r2SCAN + T-matrix and Boltzmann transport run on diamond (C), B at an interstitial site (Bᵢ), +1 charge state, 1 × 10²⁰ defects per cm³, excluding phonon scattering by free carriers (remark: this method missed its lab check on dopants that give free carriers) finished: average phonon-defect scattering rate at 4 THz = 3.8 ns⁻¹, average phonon-defect scattering rate at 6 THz = 39 ns⁻¹, average phonon-defect scattering rate at 8 THz = 270 ns⁻¹, average phonon-defect scattering rate at 12 THz = 230 ns⁻¹, average phonon-defect scattering rate at 16 THz = 180 ns⁻¹, average phonon-defect scattering rate at 24 THz = 110 ns⁻¹
LAK on r2SCAN geometries run on amorphous InGaO_x (In/Ga = 1/1), O atom (bonded to 2 In and 1 Ga; 2.99 Å from the defect) at an O vacancy holding one H (charge +1; as H on metal; the missing O was bonded to 2 In and 1 Ga; nearest metals In at 1.8 Å, In at 2.0 Å, Ga at 2.8 Å, In at 3.6 Å and Ga at 3.7 Å) (remark: such values missed their lab check; a learned potential made the glass; includes a lasting rearrangement of the glass) finished: ¹⁷O quadrupolar coupling constant C_Q = 4.13 MHz
r2SCAN+rVV10 run on otherwise H-covered Si0.25Ge0.75(001)-2×1, reaction Ge2H6(g) → GeH3* + GeH3* (dissociative adsorption) at the two atoms of one dimer (bare Si and bare Si), 2.51 nm² cell (remark: one random arrangement of the alloy) finished: ΔE_ZPE of the intrinsic activation barrier (adsorbed state → TS) = -0.05 eV, ZPE(TS) − ZPE(separated reactants) = -0.04 eV, zero-point energy correction to the adsorption energy before reaction = 0.01 eV
DFT-r2SCAN run on InGaZnO₄ quenched into the amorphous state at 3 K ps⁻¹, O atom (bonded to 2 In, 1 Ga and 1 Zn at 1.93 to 2.27 Å), quenched structure 5, no defects (remark: such values missed their lab check; a learned potential made the glass) finished: ¹⁷O quadrupolar coupling constant C_Q = -2.11 MHz, ηQ = 0.40
RPBE//rev-vdW-DF2 run on dissociation of Ru(C₆H₆)(chd)* into Ru(C₆H₆)* and chd* on Ru(0001), chd: 1,3-cyclohexadiene (remark: the path may rise further; only an estimate, as no saddle converged; the reactant is unbound in this method, so this means little) finished: activation energy from the adsorbed reactant = 1.70 eV
r2SCAN+rVV10 with HSE06 band edges run on h-BN [P63/mmc], Sb on B's site finished: zero-phonon line (ZPL) for hole capture at q = -2 = 4.77 eV, dFC (hole capture, initial charge state -2) = 1.14 eV, ⟨ħω⟩ (h⁺ capture, initial q = -2) = 70 meV, crossing-point barrier for nonradiative multiphonon hole capture by the center in charge state -2 = 2.89 eV, spectral width of the emission at T = 300 K (h⁺ capture, initial q = -2) = 0.71 eV
HSE06 + transition-state theory with a kT/h prefactor run on near-interface Si dangling bond with two Si and one O back-bonds at SiO₂ on Si-strained Si₀.₇₅Ge₀.₂₅(001), 0.7 Å into the Si0.75Ge0.25 from interface 2, total charge 0, reaction: Si-H → bare Si + H in a nearby bond (remark: one path at one site in one model; this method missed its lab check) finished: log10(kf/s⁻¹) with zero-point energy correction at 125 °C = -23.4, log10(kf/s⁻¹) with zero-point energy correction at 400 °C = -8.3, common logarithm of the zero-point-corrected back-reaction rate in s⁻¹ at 125 °C = 3.9, common logarithm of the zero-point-corrected back-reaction rate in s⁻¹ at 400 °C = 7.8
r2SCAN + T-matrix and Boltzmann transport run on zinc blende ZnSe [F-43m], Be on the Zn site (Be_Zn), neutral point defects, number density 1·10²⁰ cm⁻³ (remark: this method missed its lab check; a lower structure may have been missed; this charge state may not be the stable one) finished: mean inverse phonon lifetime at 0.5 THz from defect-induced force-constant changes alone = 0.0098 ns⁻¹, mean inverse phonon lifetime at 1 THz from defect-induced force-constant changes alone = 0.25 ns⁻¹, mean inverse phonon lifetime at 1.5 THz from defect-induced force-constant changes alone = 2.3 ns⁻¹, mean inverse phonon lifetime at 2 THz from defect-induced force-constant changes alone = 14 ns⁻¹, mean inverse phonon lifetime at 3 THz from defect-induced force-constant changes alone = 41 ns⁻¹
r2SCAN with HSE06 band edges run on HfZrO₄ [P-1], Li at an interstitial site (Liᵢ), alloy with ordered site occupancies (remark: a lower state may be missing; a further charge may be stable) finished: maximum stable charge state, q_max = 1 e, lower limit of the stable charge states = 0.00 e
DFT-r2SCAN run on β-Si₃N₄, Ge–O complex (Ge_Si–O_N), q = +1, N site (3 × Si, 1.73 Å) (remark: such values missed their lab check) finished: N 1s binding energy shift relative to defect-free bulk in the initial-state approximation (single atom 2.2 Å from the defect centre) = 0.93 eV, initial-state N 1s core-level binding-energy shift relative to the perfect crystal, averaged over 2 atoms 2.3 Å from the defect center = 0.92 eV, initial-state Si 2p core-level binding-energy shift relative to the perfect crystal, averaged over 2 atoms 2.4 Å from the defect center = 1.19 eV, N 1s binding energy shift relative to defect-free bulk in the initial-state approximation (single atom 2.8 Å from the defect centre) = 0.81 eV, initial-state N 1s core-level binding-energy shift relative to the perfect crystal, averaged over 2 atoms 3.0 Å from the defect center = 0.57 eV, Si 2p binding energy shift relative to defect-free bulk in the initial-state approximation (single atom 3.1 Å from the defect centre) = 0.44 eV
r2SCAN-D4//ωB97X-D3(BJ) run on the gas-phase dissociative electron attachment e⁻ + RhCl(CO) → Rh(CO)⁻ + Cl (remark: not checked against measurements; a ground state's spin is unsure) finished: thermodynamic threshold energy at 0 K = 2.12 eV
PBEsol on HSE06 geometries run on monoclinic ZrO₂ [P2₁/c], Zr interstitial (Zrᵢ), charge +3, spin 1/2, about C1 symmetry, nucleus: Zr with 7 O at 2.01 to 2.36 Å and 1 Zr at 2.57 Å, 2.57 Å from the atom with the most spin finished: net unpaired spin inside the atomic Voronoi polyhedron = 0.299 electrons